DFT results

1. ScCuS<sub>2</sub>O<sub>8</sub> (space group C2/m): MACE-MPA-0 (machine-learned potential) (remark: doubtful: it relaxed to a cell whose proportions differ from the given one's by over 8%) energy of formation -1.88 eV per atom
2. Cu2ZnGeSe4 (space group Pmn21), on the lattice of Cu2ZnSiSe4: r²SCAN onset of strong absorption (10 per μm) 1.750 eV, reflectance at 589 nm 29.84 %, refractive index at 589 nm 3.235, extinction coefficient at 589 nm 0.713, refractive index at 193 nm 2.288, extinction coefficient at 193 nm 1.965
3. NbSn<sub>2</sub>Se<sub>4</sub>Te<sub>2</sub> (space group P3m1): r2SCAN+D3(BJ) density of states within about 0.2 eV of the Fermi level 0.391 states/eV per atom
4. Rb2PbSe2O8 (space group R-3m): r²SCAN volume 16.4 Å³ per atom
5. Pb<sub>2</sub>Mg<sub>2</sub>SSe<sub>3</sub> (space group P4mm): GGA-PBEsol energy of formation -0.85 eV per atom
6. HfTiGe<sub>2</sub>O<sub>8</sub> (space group I-4), +0.8% biaxial strain in the (001) plane: r²SCAN median energy of the optical transitions 7.824 eV, energy relative to the unstrained cell 1.840 meV/atom, mean in-plane stress, positive in tension 4.042 GPa
7. Pb4Si7C (space group P3m1): MGGAC density of states within about 0.4 eV of the Fermi level 0.147 states/eV per atom
8. NbNiSi<sub>3</sub> (niobium nickel silicide) (space group Cmmm), -0.8% uniaxial strain along [001]: r²SCAN density of states within about 0.2 eV of the Fermi level 0.479 states/eV per atom, energy relative to the unstrained cell 0.626 meV/atom, uniaxial stress, positive in tension -1.661 GPa
9. BC<sub>2</sub>V<sub>6</sub> (space group R-3), -1% biaxial strain in the (0001) plane: r²SCAN calculated band gap 0.00 eV
10. Pb<sub>2</sub>CdBr<sub>6</sub> (lead cadmium bromide) (space group P-31m): r2SCAN+rVV10 energy of formation -1.22 eV per atom
11. Ta<sub>2</sub>WVTe<sub>8</sub> (tantalum tungsten vanadium telluride) (space group P3m1): rev-vdW-DF2 energy of formation -0.23 eV per atom
12. CuHgAlTe<sub>3</sub> (copper mercury aluminum telluride) (space group Cm): TASK calculated smallest direct gap 1.020 eV
13. Ba<sub>2</sub>UZnO<sub>6</sub> (barium uranium zinc oxide) (space group Fm-3m), +1.5% biaxial strain in the (001) plane: r²SCAN static permittivity 24.4
14. CaNbVO<sub>6</sub> (calcium niobium vanadium oxide) (space group Cm), +4.5% shear strain between [010] and [100]: TASK calculated band gap 3.12 eV
15. Ag6SbPS6 (space group R3): PBEsol+D3(BJ) volume 18.8 Å³ per atom
16. Sc2AgGa2 (space group P4/mbm): SevenNet-l3i5 (machine-learned potential) lowest optical phonon at the zone centre (negative if imaginary) 51.03 cm⁻¹
17. Mg<sub>2</sub>La<sub>2</sub>Sb<sub>2</sub>O (space group I4/mmm): r²SCAN energy of formation -1.53 eV per atom
18. BeSnZnSe<sub>3</sub> (beryllium tin zinc selenide) (space group P3m1): HSE calculated smallest direct gap 2.218 eV
19. C<sub>4</sub>H<sub>14</sub>Br<sub>2</sub>CoN<sub>2</sub>O<sub>6</sub> (space group P2<sub>1</sub>/c): PET-OMat-S (machine-learned potential) shear modulus (Hill average) 8.02 GPa, Young's modulus (Hill average) 20.71 GPa, Poisson's ratio (Hill average) 0.291, longitudinal speed of sound in a polycrystal 3.694 km/s, transverse speed of sound in a polycrystal 2.006 km/s, elastic Debye temperature 294.1 K
20. Ti<sub>4</sub>SiC<sub>2</sub>N<sub>3</sub> (space group R3m): GGA-PBEsol volume 9.3 Å³ per atom
21. Al<sub>3</sub>PAs<sub>2</sub> (space group P-3m1): rMS-RPBEl energy of formation -0.26 eV per atom
22. Ga<sub>2</sub>B<sub>2</sub>N<sub>3</sub>As (space group P3m1): r2SCAN+rVV10 energy of formation -0.27 eV per atom
23. Ta-Pd compound Ta<sub>3</sub>Pd (space group Cmmm): HSE (remark: without LO-TO splitting) top optical phonon 177 cm⁻¹
24. Ni-Pd-In compound NiPdIn<sub>2</sub> (space group Pmm2): optB86b-vdW density of states within about 0.4 eV of the Fermi level 0.420 states/eV per atom
25. L21 Ni<sub>2</sub>CuSn, +1.5% shear strain between [110] and [001]: PET-OMat-S (machine-learned potential) energy relative to the unstrained cell 0.798 meV/atom, shear stress 1.287 GPa
26. RbTaI<sub>6</sub> (rubidium tantalum iodide) (space group C2/m): PET-OMat-S+D3(BJ) (machine-learned potential) energy of formation -1.01 eV per atom
27. Cu2CdPbTe4 (space group I-42m): PET-OMat-S (machine-learned potential) bulk modulus 42 GPa
28. Pb<sub>3</sub>CdSSe<sub>3</sub> (space group P4mm): WC energy of formation -0.55 eV per atom
29. Li<sub>2</sub>TiF<sub>6</sub> (lithium titanium fluoride) (space group P4<sub>2</sub>/mnm), +2.4% biaxial strain in the (100) plane, other dimensions held: r²SCAN mean distance to the nearest neighbour 1.916 Å, shortest distance from F to its first shell of neighbours 1.884 Å, longest distance from F to its first shell of neighbours 2.115 Å
30. Ir-Mg-Zn-Al compound Ir<sub>4</sub>MgZnAl<sub>2</sub> (space group I4/mmm): HSE density of states within about 0.2 eV of the Fermi level 0.195 states/eV per atom
31. CoRu2Cu (space group P4/mmm): rSCAN net moment 0.53 μB per atom
32. CsRuO₃ (space group #166): GGA-PBEsol volume 16.7 Å³ per atom